{"formula": "O_i near the a-Hf₀.₅Zr₀.₅O₂/a-SiO₂ interface", "case": "depth of 5.8 Å in amorphous Hf₀.₅Zr₀.₅O₂ from interface 2, 2 O neighbor(s) in charge state +2, 1 Hf and 2 Zr neighbor(s) in charge state -2", "xc": "HSE", "remark": "one site in one model; a metastable level; the glass itself may hold the carrier; its depth differs with its charge; this method missed its lab check", "transition level above valence band of amorphous Hf0.5Zr0.5O2 (+1/0) [eV]": 0.92, "transition level below conduction band of amorphous Hf0.5Zr0.5O2 (+1/0) [eV]": 4.39, "transition level above valence band of amorphous SiO2 (+1/0) [eV]": 1.50, "transition level below conduction band of amorphous SiO2 (+1/0) [eV]": 5.97}